Simulation summary

r2SCANh gives the thallium cadmium chloride TlCdCl3 (space group Pnma) a magnetization M of 0.00 μ_B/atom.
r2SCAN meta-GGA predicts that Sn4Ge2SbAs3 (space group P3m1) has a magnetization M of 0.00 μ_B/atom.
HSE06 hybrid DFT predicts that the tungsten nitride WN2 (space group Pmmn) has a computed smallest direct band-gap energy E_g,dir of 1.05 eV.
r2SCAN meta-GGA gives SrCaFe4As4 (space group Cmmm) a magnetization M of 0.00 μ_B/atom.